| Crystal | Symmetry | Method | Average volume per atom [Å3/atom] |
|---|---|---|---|
| Ag5Mg4Zr | P4/mmm, No. 123 | r2SCAN | 18 |
| Li8P2Se | Immm, No. 71 | r2SCAN | 14 |
| UV2Se6 | C2/m | r²SCAN+rVV10 | 24 |
| PbAcO2F | P21/m | r2SCAN | 22 |